Calculated properties

formula  system  functional  remark  quadrupole coupling C_Q of ¹⁷O [MHz]  field-gradient asymmetry η
amorphous InGaZnO4  O atom (neighbours Ga at 1.84 Å (which has 4 O), Zn at 1.86 Å (4 O), In at 2.21 Å (6 O); 2.34 Å from the defect) at an O vacancy holding one H (charge +1; as H on metal; the missing O was bonded to 1 In and 2 Ga; nearest metals Ga at 1.9 Å, Ga at 2.1 Å, In at 2.3 Å, Zn at 2.8 Å and Zn at 3.1 Å)  LAK on r2SCAN geometries  such values missed their lab check; a learned potential made the glass; includes a lasting rearrangement of the glass  4.37  0.21